Calculated properties

Li2Na in Fd-3m, #227 was studied in PBE, where its formation energy equals 0.04 eV atom⁻¹.
InTlPo in P3m1, #156 was studied in r2SCAN+rVV10, where its formation energy equals -0.18 eV atom⁻¹.
Ir2NiZr in P4/mmm, #123 was studied in r²SCAN, where its formation energy equals -0.66 eV atom⁻¹.
NiCs2P in P-3m1, #164 was studied in r2SCAN+rVV10, where its formation energy equals -0.35 eV atom⁻¹.
Ga2CaSiO6 in P2_1, #4 was studied in r²SCAN, where its formation energy equals -2.59 eV atom⁻¹.
Within r2SCAN+rVV10, CuKCs2O2 in P4_2/mnm, #136 is found to have a formation energy of -1.17 eV atom⁻¹.
CdLi2SiO4 in I-4, #82 was studied in r2SCAN+rVV10, where its formation energy equals -2.37 eV atom⁻¹.
Within r²SCAN, KBCl4 in Pnma is found to have a formation energy of -1.53 eV atom⁻¹.
Within r²SCAN, RhSrSi in Pnma, #62 is found to have a formation energy of -0.65 eV atom⁻¹.
Within r2SCAN+rVV10, YHCl in R-3m, #166 is found to have a formation energy of -1.70 eV atom⁻¹.
Within r²SCAN, Y2Pt2O7 in Fd-3m is found to have a formation energy of -2.25 eV atom⁻¹.
SnMgLi2Se4 in Pmn2_1, #31 was studied in r2SCAN+rVV10, where its formation energy equals -1.09 eV atom⁻¹.
Within r²SCAN, Zn2PdNi2 in I4/mmm, #139 is found to have a formation energy of -0.28 eV atom⁻¹.
LiHfCu4 in F-43m was studied in r²SCAN, where its formation energy equals -0.09 eV atom⁻¹.
CoThAsH2 in P6_3/mmc, #194 was studied in r²SCAN, where its formation energy equals -0.78 eV atom⁻¹.
Within r²SCAN, Sc2CaP2 in I4/mmm, #139 is found to have a formation energy of -1.31 eV atom⁻¹.
Within r²SCAN, Bi2ScGaO6 in R3 is found to have a formation energy of -2.10 eV atom⁻¹.
Within HSE06, MnNi3O4 in Cmmm, #65 is found to have a formation energy of -1.58 eV atom⁻¹.
In experiments on BaN2 (C2/c), the formation enthalpy is -41 kcal/mol (298 K). BaN2 in P3_121, #152 was studied in rev-vdW-DF2, where its formation energy equals -0.70 eV atom⁻¹.
Na3PO3Se in R3c, #161 was studied in r2SCAN+rVV10, where its formation energy equals -2.05 eV atom⁻¹.
Within r²SCAN, Be2PdCo in P4/mmm, #123 is found to have a formation energy of -0.40 eV atom⁻¹.
Ga2Ru2LaC in P4/mmm, #123 was studied in r²SCAN, where its formation energy equals -0.47 eV atom⁻¹.
Within r²SCAN, SrGeTeS in Pmn21 is found to have a formation energy of -1.20 eV atom⁻¹.
Within r2SCAN+rVV10, SiHBr in C2/m, #12 is found to have a formation energy of -0.34 eV atom⁻¹.